Calculations on hexagonal NdCuSn (P6₃mc) with DFT-r2SCAN yield a DOS at E_F of 0.14 per eV per atom.
With DFT-r2SCAN, we obtain for tetragonal Hf₂PdAl₈ (P4/mmm) a DOS at E_F of 0.36 per eV per atom.